Task: estimate the HSE12s result for the (110) facet of cadmium zinc sulfide (CdZnS2) (space group I-42d) (film 7.9 angstroms in thickness).
Answer: CBM depth below vacuum 3.64 eV

Task: estimate the hybrid DFT (HSE06) result for AlGa3N2P2 (11-20) (space group R3m) (film 8.8 angstroms in thickness).
Answer: CBM depth below vacuum 4.21 eV

Task: estimate the rVV10 result for a sheet of VSnS4 (space group P2/c) (1 layer).
Answer: CBM depth below vacuum 6.02 eV

Task: estimate the WC result for Zn2OS (110) (space group I-42d) (film 3.5 angstroms in thickness).
Answer: CBM depth below vacuum 3.31 eV

Task: estimate the WC result for the (11-20) surface of MgZn2N2 (space group P-3m1) (9.9 Å film).
Answer: CBM depth below vacuum 3.77 eV

Q: What does MVS give for an atomically thin sheet of GaIn3TeSe3 (space group Pm) (1 ML) (remark: doubtful)?
A: The CBM depth below vacuum is 3.65 eV.

Task: estimate the HSE12s result for the (11-20) facet of rubidium gold telluride (RbAuTe) (space group P63/mmc) (film 9.4 angstroms in thickness).
Answer: CBM depth below vacuum 2.23 eV

Q: What does r²SCAN+D3(BJ) give for an atomically thin sheet of Zr2Hf3S5Se5 (space group Cm) (1 ML)?
A: The CBM depth below vacuum is 5.10 eV.